Within r2SCAN, Ta3Ga7 (#12) is found to have a Re ε_r at 633 nm wavelength of 5.2 and an imaginary dielectric function ε_2(633 nm) of 23. RbSrCuF6 (#74) was studied in HSE06, where its theoretical bandgap energy equals 3.5 eV. Within r2SCAN, Gd2Au5Al10Si2 (I4/mmm) is found to have a bandgap calculated with spin–orbit coupling (SOC) of 0.00 eV. Within r²SCAN+U, HfGeVO6 (#102) is found to have a mean Bader effective charge Q_B of Hf of 2.75 e, a mean Bader effective charge Q_B of Ge of 2.56 e, a mean Bader effective charge Q_B of V of 2.25 e and a mean Bader effective charge Q_B of O of -1.26 e. Within r²SCAN+rVV10, CeAcN2I (#11) is found to have an effective mass of holes in the b direction of 0.90 mₑ and a hole effective mass m_h* at 2° from [001] of 2.5 mₑ. CdAu2F8 (P4/mcc) was studied in r2SCAN, where its pressure coefficient of the band gap dE_g/dP equals 2.7 meV/GPa, its theoretical hydrostatic deformation potential of the gap (dE_g/dlnV) equals -0.07 eV, its theoretical V(∂E_g^dir/∂V) equals -0.07 eV and its modulus of hydrostatic compression equals 24.3 GPa. Within r2SCAN, LiMgHf2Rh4 (R-3m) is found to have a theoretical bandgap energy of 0.0 eV. Within HSE06, AgGaPoSe (#24) is found to have a theoretical bandgap energy of 0.7 eV. Within r2SCAN, Ca2Pd3Ga4 (#64) is found to have an unscreened Drude plasma frequency ħω_p of 4.22 eV, a lowest unscreened intraband plasma energy over electric-field directions of 3.87 eV, a lowest plasmon energy of 12.88 eV, a localised surface plasmon Q factor (−ε_1/ε_2) for 633 nm light of 0.94, a solar-weighted absorptance of an optically thick sample of 30 % and a visible light transmittance of a 10 nm film of 36 %. K2Cu2HgCl6 (#12) was studied in r²SCAN+rVV10, where its theoretical minimum direct band gap equals 0.65 eV and its bandgap calculated with spin–orbit coupling (SOC) equals 0.64 eV. Within HSE06, Tl2BaBe2F8 (#166) is found to have a theoretical bandgap energy of 6.1 eV. Within r2SCAN, cuprorivaite (CaCuSi4O10) is found to have a μ_Cu of 0.71 μB. FrCeCuTe3 (Cmcm) was studied in r²SCAN+rVV10, where its number of electrons in occupied 5d states per Ce atom equals 2.3, its number of electrons in occupied 4f states per Ce atom equals 1.1, its normalized first moment of the occupied Ce 4f projected density of states about the VBM equals -0.61 eV, its number of electrons in occupied 3d states per Cu atom equals 9.8, its normalized first moment of the occupied Cu 3d projected density of states about the VBM equals -1.96 eV and its number of electrons in occupied 5s states per Te atom equals 1.7. Within r²SCAN+rVV10 shifted to the HSE06 gap, CsDyMnS3 (#63) is found to have a refractive index n (λ → ∞) of 2.17, a high-frequency relative permittivity of 4.69, a n(589 nm) of 2.27, a static electronic birefringence of 0.170, a 589 nm birefringence of 0.226 and a V_d of 14. La6Rh2Sn (#12) was studied in r2SCAN, where its mean Bader effective charge Q_B of La equals 0.87 e, its mean Bader effective charge Q_B of Rh equals -1.67 e and its mean Bader effective charge Q_B of Sn equals -1.91 e. ScHfNiIr (F-43m) was studied in r2SCAN, where its mean Bader effective charge Q_B of Sc equals 1.59 e, its mean Bader effective charge Q_B of Hf equals 1.62 e, its mean Bader effective charge Q_B of Ni equals -0.89 e and its mean Bader effective charge Q_B of Ir equals -2.32 e.